Compound & Symmetry & Functional & Calculated density [g/cm3] & ΔE vs. competing phases [meV/atom] & Cohesive energy E$_{c}$ [eV per atom] & DOS at the Fermi level [per eV per atom] \\
\hline
Ag$_{5}$Zn$_{4}$Al & P4/mmm & r2SCAN & 8.81 & 26 & 2.41 & 0.22 \\